DFT results

## LaY2B6 (space group R-3m), +1% biaxial strain in the (0001) plane
r2SCAN results
strain normal to the (0001) plane: -0.700 %

## A15 Cr3Pt (space group Pm-3n), at 10 GPa
PBEsol results
density of states within about 0.2 eV of the Fermi level: 1.348 states/eV per atom

## YNi4Cd (space group F-43m), -1% (001) biaxial strain
LDA results
density of states within about 0.2 eV of the Fermi level: 0.770 states/eV per atom

## SnO (space group Pmn21), [100], [001] shear strain component = +6.75%
B3PW91 results
calculated smallest direct gap: 3.228 eV
measured: unstrained SnO (P4/nmm): smallest direct gap = 2.5 eV